{"formula": "Ra2YSbO6", "sg": "Fm-3m", "xc": "r2SCAN, of the electrons alone, at long wavelengths", "RI": 2.010, "birefringence": 0.000}
{"formula": "SrAuAs", "sg": "P63/mmc", "xc": "DFT (r2SCAN)", "magnetic moment per atom [μ_B/atom]": 0.0}
{"formula": "NaAgSb", "sg": "P4/nmm", "xc": "DFT (r2SCAN)", "volume per atom [A^3/atom]": 25}
{"formula": "ordered Hf0.5Zr0.5C", "sg": "P4/mmm", "xc": "phonons alone in PBEsol, at 300 K", "electron mean free path at 300 K [nm]": 22.8}